Simulation summary

## initially bare Al(100), after adsorbing 3.1 N per nm², 1.27 nm² cell
r2SCAN+rVV10 results
remark: a rebuilt layer, which a real surface needn't reach; from a provisional projection
baseline mean ICOHP per surviving Al–Al back bond, prior to modification, surface Al that goes on to bond 1 added N: -1.87 eV
avg. ICOHP (Al–Al back bonds, intact), after modification, surface Al bound to 1 added N: -1.57 eV